CN adsorbed on Ru(10-15), surface cell area 1.35 nm²
functional: rev-vdW-DF2
remark: lies above a mixture of thinner and denser layers in rev-vdW-DF2
φ (coverage 10.3 nm⁻²): 7.36 eV
Δq<sub>Bader</sub> per adsorbate (mean, negative for electron gain) at 10.3 nm⁻²: -0.66 e